Simulation summary

Compound, Symmetry, System, Functional, Remark, Result
clean Al(111), -, "Mo atom (in Cl3Mo; bonded to 3 Cl, and to 7 Al of the surface) of the adsorbed product of the step MoCl4* → MoCl3* + Cl* (earlier: MoCl5 dissociates at its bond to Cl), θ = 0.91 nm⁻²", RPBE ΔSCF on r²SCAN+rVV10 geometries, not checked against measurements; the product may have lower forms; less sure for a transition metal in a compound, Mo 3d5/2 binding energy plus the adsorbate-free surface's work function minus the 3d5/2 binding energy of Mo bonded to 6 C in gaseous molybdenum hexacarbonyl -3.41 eV
OH-terminated amorphous TiO2 (4.1 OH nm⁻²), -, "reaction O-[C3H9Si]* + MoCl5 → O-MoCl4* + [C3H9Si]Cl at a full inhibitor layer of (dimethylamino)trimethylsilane (bound by SiMe3(NMe2) + H* → SiC3H9* + C2H7N; 3.4 per nm²), less one molecule per cell,, supercell area of 1.46 nm²", rev-vdW-DF2//r²SCAN+rVV10, not checked against measurements; one patch of a glass that a learned potential made, "reaction energy before product desorption, relative to the separated reactants -0.98 eV"
9R Li, -, "(10-10)-oriented single crystal, current direction [-12-10], completely diffuse boundary scattering at the surfaces", r²SCAN + a Boltzmann size-effect model, not checked against measurements, square-wire resistivity at 295 K and 5 nm linewidth 27.2 μΩ·cm; square-wire resistivity at 295 K and 10 nm linewidth 18.5 μΩ·cm; square-wire resistivity at 295 K and 20 nm linewidth 13.9 μΩ·cm
Ir, #225, "hop of a single Ag impurity into an adjacent Ir vacancy, hop length 2.72 Å, hop vector (0, 0.5, 0.5) in units of the lattice vectors a, b, c", r²SCAN + a wind-force scattering model, this method missed its lab check; the calculated sign isn't robust; its sign is often wrong in transition metals, "electron-wind parameter K = ρZ_wind for I ∥ jump vector, counted negative when the wind drives the atom along the electron flow 0.000 μΩ·cm"
wurtzite GaN, -, "Ga-on-N antisite (GaN), M_tot = 2 μ_B at q = +2, M_tot = 3 μ_B at q = +1", HISS, "such barriers missed their lab check, and real ones can be far lower", "classical barrier to electron trapping by the defect in charge state +2, from configuration-coordinate curves 0.95 eV; electron capture barrier from Marcus theory (initial charge state +2) 0.94 eV; Marcus-theory energy barrier to hole capture, initial charge +1 0.13 eV"
SiO2 on Si(001) (model 2), -, O atom (bonded to 2 Si at 1.61 to 1.63 Å with an angle of 140°; 1.9 Å from the defect's centre; 0.3 Å into the amorphous SiO2 from the interface) at an O vacancy with added H (charge +1; 1.3 Å into the Si from the interface) in a stack, PBEsol ΔSCF on HSE06 geometries, atoms' shifts narrowly missed their lab check; one small model of the interface, O 1s binding energy shift relative to the average inside the defect-free amorphous SiO2 -0.26 eV; ΔE_init(O 1s) relative to the mean binding energy inside defect-free a-SiO2 0.79 eV; core-hole screening part of the oxygen 1s XPS peak shift from the mean position inside the defect-free amorphous SiO2 layer -1.05 eV
amorphous In-Zn mixed oxide with a molar In-to-Zn ratio of 5:1, -, "H atom (neighbours In at 1.93 Å (which has 4 O), In at 2.33 Å (5 O); nearest O at 2.63 and 2.73 Å) at interstitial H (charge -1; as H on metal; nearest metals In at 1.9 Å, In at 2.3 Å, Zn at 2.6 Å, Zn at 2.9 Å and In at 3.2 Å)", HSE06 on r²SCAN geometries, "such values missed their lab check, which had only other elements; a learned potential made the glass; usually not the lowest form at this charge", ²H C_Q 0.027 MHz; quadrupolar asymmetry 0.50
N_O in amorphous In-Ga-Zn-O (In:Ga:Zn = 1:4:1), -, "site: O, original coordination: 3 Ga (1.88, 1.89, 2.00 Å), Fermi level: CBM, reference states: ½N2 and ½O2", HSE06 (relaxed in HSE06), "a learned potential made the glass; not checked against measurements, and a related check on crystals missed; one site in one model; may include the glass's own relaxation", "E_form, charge state 0 4.98 eV; E_form, charge state -1 3.33 eV"
anatase polymorph of TiO2 with 1 O-site vacancy and substitution of 2 Ti by Al per 8 formula units, -, "lowest arrangement found, (101) film at +2% biaxial strain, space group P-1, the ideal anatase cell's axes, single domain at 0 K and fixed strain", DFT (PBEsol), the same calculation in r2SCAN+rVV10 missed its lab check; for one orientation of the dopants, "large-signal ε_r (E ⊥ film plane, ±1 MV/cm) 15.3; electric-field-induced polarisation normal to the film plane at 1 MV/cm 1.27 μC/cm2; out-of-plane energy storage density at 1 MV/cm 0.64 J/cm³"
SiMe3(NHSiMe3) adsorbed on bare TiN(100), -, "adsorbed as the whole molecule, 0.86 per square nanometre", r²SCAN+rVV10, -, "Q_Bader(adsorbate), net -0.10 e; Φ(with adsorbate) − Φ(without adsorbate) -0.38 eV"
"amorphous multicomponent oxide with In, Ga and Zn cations in a mole ratio of 1:3:6", -, "Zn atom (bonded to 4 O at 1.97 to 2.03 Å), defect-free quenched configuration #3", r²SCAN with semicore states, such values missed their lab check; a learned potential made the glass, C_Q(⁶⁷Zn) 18.4 MHz
amorphous InGaZnO4, -, "Zn atom (bonded to 3 O; 3.21 Å from the defect) at an O vacancy holding one H (charge +1; as H on metal; the missing O was bonded to 2 Ga and 1 Zn; nearest metals Zn at 2.2 Å, Ga at 2.2 Å, Ga at 2.4 Å, Zn at 2.8 Å and Ga at 3.2 Å)", HSE06 on r²SCAN geometries, such values missed their lab check; a learned potential made the glass, C_Q(⁶⁷Zn) 52.0 MHz
otherwise H-terminated Ge(001)-(2×1), -, "reaction Si2H6(g) → SiH3* + SiH3* (dissociative adsorption; SiH3 goes to the Ge atom and SiH3 to the Sn atom) at the two atoms of one dimer (bare Ge and bare Sn), surface supercell of 2.56 nm²", transition-state theory on r²SCAN+rVV10, this method missed its lab check on barriers, "log10(rate/s⁻¹) per free site from the gas at 1 Torr, 300 °C 1.6; log10(rate/s⁻¹) per free site from the gas at 1 Torr, 400 °C 1.6; log10(rate/s⁻¹) per free site from the gas at 1 Torr, 500 °C 1.6; log10 of the surface reaction rate constant in s⁻¹, starting from the adsorbed state, at 300 °C 8.5; log10 of the surface reaction rate constant in s⁻¹, starting from the adsorbed state, at 400 °C 9.0; log10 of the surface reaction rate constant in s⁻¹, starting from the adsorbed state, at 500 °C 9.3"
clean Ru(0001), -, "reaction Hf(NMe2)4 → C8H23HfN4* + H* (by C-H scission; Hf(NMe2)4 = tetrakis(dimethylamido)hafnium) at a full inhibitor layer of acetylacetone (enol) (bound by Hacac → C5H7O2* + ½ H2; 2.5 per nm²), less one molecule per cell,, 1.57 nm² supercell, gas pressure 10 Pa", transition-state theory on optB88-vdW//r²SCAN+rVV10, not checked against measurements; assumes that the H is carried off; with estimated vibrations, "common logarithm of the net per-site reaction rate in s⁻¹ at 150 °C, competition from other reactions ignored -0.1; common logarithm of the net per-site reaction rate in s⁻¹ at 250 °C, competition from other reactions ignored -1.3; common logarithm of the net per-site reaction rate in s⁻¹ at 350 °C, competition from other reactions ignored -2.2"
aqueous cleavage of the Si-O bond of Si(OH)3-OC2H5 (a cluster model of deposited SiO2) by HF2⁻, -, "3 additional explicit water molecules, 1 M etchant, associative mechanism", r²SCAN-D4/SMD//B3LYP-D4, this method missed its lab check, Gibbs free energy of activation ΔG‡ at 25 °C for the greatest climb from the reactants or any previously reached minimum 45.2 kJ mol⁻¹; decadic logarithm of the Eyring–Polanyi rate per bond in s⁻¹ at 25 °C with etchant at 1 mol dm⁻³ 4.9
α-quartz SiO2, #154, "defect pair of Mg replacing Si and P replacing Si (MgSi–PSi), charge 0, spin 1/2, about C1 symmetry, nucleus: P with 4 O at 1.48 to 1.55 Å, part of the defect, 4.16 Å from the atom with the most spin", PBEsol on HSE06 geometries, "HSE06, which gave the structure, may spread the hole too far", net unpaired spin inside the atomic Voronoi polyhedron 0.000 electrons
atomic Si adsorbed on Ni/Si-terminated NiSi(111) precovered with 7.8 O per nm², -, 1.16 nm² cell, optB88-vdW//rev-vdW-DF2, the same calculation in rev-vdW-DF2 missed its lab check on clean surfaces; the surface itself rearranges; the layer rearranges into a lower form than its reference; the layer has a lower arrangement that the search missed; the search may have missed a lower arrangement of the layer, reaction energy of formation from gaseous SiH4 and gaseous H2 -0.63 eV; change in adsorption energy relative to the clean surface (positive = weaker binding) -0.11 eV
surface-hydroxylated α-Al2O3(0001) with bridge-bonded OH at an areal density of 15.3 nm⁻², -, "band of the skeletal bend at CH bonded to two C and Hf (mixed with the skeletal bend at Hf bonded to six C and four O; bend of CH bonded to two C and Hf; the higher in wavenumber of 2 such; one mode per cell) at the reacting site after the step O-H* + Hf(MeCp)2Me(OMe) → O-Hf(MeCp)2(OMe)* + CH4, simulation cell of 1.4 nm²", DFT (PBEsol), not checked against measurements; the product may have lower forms, IR intensity per cell from the dynamic dipole normal to the surface 0.0 km/mol
interstitial nitrogen impurity just beneath the (110) face of rhodium, -, "1.6 N atoms/nm², lowest-energy site within 2.15 Å below the surface", BEEF-vdW on rescaled rev-vdW-DF2 geometries, the same calculation in rev-vdW-DF2 missed its lab check on pure metals, E_abs(N) vs. NH3(g) − 3/2 H2(g) (exothermic if < 0) 1.60 eV; relative energy (on-surface nitrogen taken as zero) 0.84 eV
gaseous Te, -, name: tellurium atom, ωB97M-V//ωB97X-D3(BJ), not checked against measurements, electron affinity (adiabatic) 1.90 eV
polar orthorhombic (Pca21) ZrO2 with Ti on 6.25% of the cation sites, -, "(111) film at -2% biaxial strain, one quasi-random Zr30Ti2O64 cell, lowest unconstrained path found for polarization reversal in 32 formula units", HSE06 on r²SCAN+rVV10 geometries, not checked against measurements, barrier height for polarization switching 10.3 meV per formula unit
h-BN-like bulk AlN (layers kept flat) with 41.7 cat.% Sc filling consecutive basal planes one at a time, -, "σ = 0, Al28Sc20N48 supercell", r²SCAN+rVV10, -, unit-cell parameter a 3.505 Å; unit-cell edge c 4.236 Å
otherwise H-terminated Si(001)-(2×1), -, "reaction Cl* + H* → HCl(g) (recombinative desorption; both atoms leave one Ge atom) with both atoms from the first of two neighbouring top atoms that aren't dimerised (GeH-Cl and GeH-H), surface supercell of 2.36 nm²", transition-state theory on r²SCAN+rVV10, this method missed its lab check on barriers, "log10 of the rate coefficient for crossing the barrier, in s⁻¹, at 400 °C 0.1; log10 of the rate coefficient for crossing the barrier, in s⁻¹, at 600 °C 3.3; log10 of the rate coefficient for crossing the barrier, in s⁻¹, at 800 °C 5.3; log10 of the rate coefficient for crossing the barrier, in s⁻¹, at 1000 °C 6.6"
zinc-blende GaSb, F-43m, Ti on Ga's site, DD-RSH-CAM, an unsure finite-size correction; this method missed its lab check on levels, zero-phonon line energy E_ZPL for capture of an electron by the defect with charge 0 0.57 eV; reorganisation energy λ for electron capture by a centre of charge 0 0.08 eV; PL peak position for radiative electron capture by the 0 charge state 0.49 eV; 300 K emission peak width (FWHM) for capture of a CBM electron by the 0 charge state 0.15 eV
gas-phase EI fragmentation pathway CHClBr2 + e⁻ → CClBr2 + H⁺ + 2e⁻, -, -, PBE0-D3(BJ)//ωB97X-D3(BJ), -, "E_th (thermochemical, 0 K) 17.40 eV"
tungsten oxide (WO3), #14, B interstitial defect (B_i), DD-RSH-CAM, a lower state may be missing; a less sure level; not converged with the cell's size; this method missed its lab check on levels, ZPL (h⁺ capture at q = +2) 2.64 eV; Franck–Condon relaxation energy on hole trapping by the +2 charge state 0.47 eV; emission maximum assuming radiative hole capture by a center of charge +2 2.17 eV; luminescence band width at 300 K for capture of a hole by the defect with charge +2 0.49 eV
dissociation of InBrI into InI and Br in the gas phase, -, -, B2GP-PLYP-D3(BJ)//ωB97X-D3(BJ), not checked against measurements, ΔE_diss(0 K) 1.49 eV
gaseous Hf(CH2tBu)Cl3, -, name: trichloro(neopentyl)hafnium, PBE0-D3(BJ)//ωB97X-D3(BJ), not checked against measurements, vertical ionization energy 9.50 eV; adiabatic ionization energy (rearranged cation) 8.64 eV; electron affinity (vertical) 0.28 eV; electron affinity (adiabatic) 0.77 eV; vertical detachment energy of the anion 1.79 eV
dissociative electron attachment to gas-phase POI2 yielding PI2⁻ + O, -, -, PBE0-D3(BJ)//ωB97X-D3(BJ), not checked against measurements, "E_th (thermochemical, 0 K) 2.85 eV"
reaction RhCp(CO)2* → Rh(cyclo[CCHCHCHCH])(CO)2* + H* on Al/Rh-terminated RhAl(110), -, -, optB88-vdW//rev-vdW-DF2, the same calculation in rev-vdW-DF2 missed its lab check, activation barrier relative to the adsorbed reactant 0.88 eV; energy of the activated complex relative to the reactant in the gas phase -1.70 eV
clean Mo(110), -, "ordered monolayer of the thiol C11H24OS (R-SH → RS* + ½ H2, R = 11-hydroxyundecyl), surface density 3.58 molecules per nm², 1 in each cell", optB88-vdW on rev-vdW-DF2 geometries, not checked against measurements, "ΔE_rxn per molecule (vs uncoated surface + gas, negative if favourable) -3.80 eV"
the gas-phase dissociative electron attachment e⁻ + SiF2(NHMe) → SiF(NHMe) + F⁻, -, -, CCSD(T)//ωB97X-D3(BJ), not checked against measurements, "E_th (thermochemical, 0 K) 1.13 eV"